HSE06 predicts that Pt on Si's site in diamond cubic Si (Fd-3m) (charge -1, spin 1/2, about C1 symmetry, nucleus: Si with 1 Pt at 2.32 Å and 3 Si at 2.34 to 2.40 Å, 2.32 Å from the atom with the most spin) (remark: not the lowest state that a search found; the ground state is unsure; rough, as it's sensitive to the k-mesh; the isotropic part lacks core polarization) has a Fermi-contact hyperfine coupling a for silicon-29 of -72.0 MHz and a ²⁹Si dipolar hyperfine coupling T (A∥ = a_iso + 2T) of -12.4 MHz.